Task: estimate the r²SCAN result for Au7Zn2Al (space group P3m1).
Answer: colour CIELAB (L*) 93, colour CIELAB (a*) -1, colour CIELAB (b*) 12 and colour CIELAB (C*) 12

Q: What does r²SCAN give for WPd2Pt3 (space group Cmmm)?
A: The colour CIELAB (L*) is 85, the colour CIELAB (a*) is -2, the colour CIELAB (b*) is 0.00 and the colour CIELAB (C*) is 2.

Q: What does r²SCAN give for La2AuZn (space group Fm-3m)?
A: The colour CIELAB (L*) is 83, the colour CIELAB (a*) is -9, the colour CIELAB (b*) is 5 and the colour CIELAB (C*) is 10.

Q: What does r²SCAN give for MgHf12In3 (space group P4/mmm)?
A: The colour CIELAB (L*) is 81, the colour CIELAB (a*) is 0.00, the colour CIELAB (b*) is 5 and the colour CIELAB (C*) is 5.

Q: What does r²SCAN give for Nd2ScSi2 (space group P4/mbm)?
A: The colour CIELAB (L*) is 74, the colour CIELAB (a*) is -2, the colour CIELAB (b*) is 1 and the colour CIELAB (C*) is 2.

Task: estimate the r²SCAN result for YGaSn2 (space group P4/mmm).
Answer: colour CIELAB (L*) 88, colour CIELAB (a*) -1, colour CIELAB (b*) 2 and colour CIELAB (C*) 2

Task: estimate the r²SCAN result for Sc5Bi (space group Cmmm).
Answer: colour CIELAB (L*) 72, colour CIELAB (a*) 2, colour CIELAB (b*) 2 and colour CIELAB (C*) 3

Q: What does r²SCAN give for Ca8MgAu2 (space group C2/m)?
A: The colour CIELAB (L*) is 87, the colour CIELAB (a*) is -1, the colour CIELAB (b*) is 5 and the colour CIELAB (C*) is 5.

Q: What does r²SCAN give for SrZn3Al4 (space group P4/mmm)?
A: The colour CIELAB (L*) is 81, the colour CIELAB (a*) is 0.00, the colour CIELAB (b*) is -5 and the colour CIELAB (C*) is 5.

Q: What does r²SCAN give for Ti2CrIr2AuAl2 (space group P-4m2)?
A: The colour CIELAB (L*) is 76, the colour CIELAB (a*) is -1, the colour CIELAB (b*) is 2 and the colour CIELAB (C*) is 3.

Task: estimate the r2SCAN+rVV10 result for Ni2PtSe6 (space group C2/m).
Answer: colour CIELAB (L*) 80, colour CIELAB (a*) -2, colour CIELAB (b*) 2 and colour CIELAB (C*) 2

Q: What does r²SCAN give for GaZr4N3 (space group P6_3/mmc)?
A: The colour CIELAB (L*) is 85, the colour CIELAB (a*) is -4, the colour CIELAB (b*) is 6 and the colour CIELAB (C*) is 7.

Task: estimate the r²SCAN result for LiSr4Ag3 (space group Pmm2).
Answer: colour CIELAB (L*) 85, colour CIELAB (a*) 2, colour CIELAB (b*) 4 and colour CIELAB (C*) 5

Q: What does r²SCAN give for La2RuCu3 (space group Cm)?
A: The colour CIELAB (L*) is 81, the colour CIELAB (a*) is 1, the colour CIELAB (b*) is 1 and the colour CIELAB (C*) is 2.

Task: estimate the r²SCAN result for YAgInSn (space group Pmmm).
Answer: colour CIELAB (L*) 85, colour CIELAB (a*) -1, colour CIELAB (b*) 4 and colour CIELAB (C*) 4

Task: estimate the r²SCAN result for Cs3Cd4F12 (space group Im-3m).
Answer: colour CIELAB (L*) 13, colour CIELAB (a*) -3, colour CIELAB (b*) -10 and colour CIELAB (C*) 10